Within DFT (r2SCAN), Al1 La3 Zn2 (space group P-3m1) is found to have an unscreened Drude plasma energy of 3.05 eV, a ħω of the lowest plasmon of 11.85 eV, a plasmonic quality factor −ε<sub>1</sub>/ε<sub>2</sub> at 633 nm of 0.15, an absorptance averaged over the solar spectrum in the opaque limit of 38 %, a visible light transmittance of a 10 nm film of 19 % and a hyperbolic window width of 0.00 eV.

Ge1 Pt4 Si3 Sr2 (space group P-4m2) was studied in DFT (r2SCAN), where its mean atomic volume equals 18.6 A^3/atom.

Within DFT (r2SCAN), Fe2 Pt3 Ti1 (space group Pmmm) is found to have a magnetic moment on the titanium atom of -0.59 Bohr magnetons and a magnetic moment on the iron atom of 3.20 Bohr magnetons.

Cu1 Li1 Np2 O2 Te2 (space group P-4m2) was studied in DFT (r2SCAN), where its electron effective mass for density of states calculations equals 2.7 m_0, its electron effective density of states (Nc) at room temperature equals 1.1e+20 cm⁻³, its spacing of the two lowest conduction bands in the spin channel of the CBM equals 0.02 eV, its m<sub>h</sub>* equals 6.9 m_0, its hole DOS effective mass equals 11 m_0 and its effective valence band density of states (300 K) equals 9.6e+20 cm⁻³.

Within hybrid DFT (HSE06), Rb2PaI5Cl (space group I4mm) is found to have a computed direct band gap of 3.24 eV.

In1 La1 Zn2 (space group Cmcm) was studied in DFT (r2SCAN), where its elastic modulus c<sub>44</sub> equals 34.9 GPa, its elastic modulus c<sub>55</sub> equals 46.4 GPa and its elastic modulus c<sub>66</sub> equals 37.4 GPa.

Within DFT (r2SCAN), La2 N4 Pu1 (space group Pbam) is found to have a separation of the two highest valence bands in the VBM spin channel of 0.00 eV.

Within r2SCAN+U, Al2 Ca1 F4 H2 Mn1 Na2 O10 P2 (space group P-1) is found to have a ΔE<sub>f</sub> of -2.87 eV atom⁻¹.

Cr1 Cu1 S4 Zr1 (space group Cm) was studied in DFT (r2SCAN), where its linear pressure coefficient of E<sub>g</sub> equals -40.1 meV/GPa, its computed V(dE_g/dV) equals 2.57 eV, its computed volume deformation potential of the minimum direct band gap equals 2.30 eV, its logarithmic derivative of the magnetic moment with respect to volume equals 0.27 and its K equals 64.0 GPa.

Within DFT (r2SCAN), Ti6IrZn (space group Pm-3) is found to have an imaginary dielectric function ε<sub>2</sub> (interband only) at 3 eV of 12 and an imaginary dielectric function ε<sub>2</sub> (interband only) at 5 eV of 9.4.

Within DFT (r2SCAN), Au2 Bi1 Er5 (space group I4/mcm) is found to have an ε′(633 nm) of -2.6 and an absorptive part ε<sub>2</sub> of the complex permittivity for 633 nm light of 14.

Within DFT (r2SCAN), Au1 Ge1 Zn1 (space group F-43m) is found to have a mean atomic volume of 18.7 A^3/atom.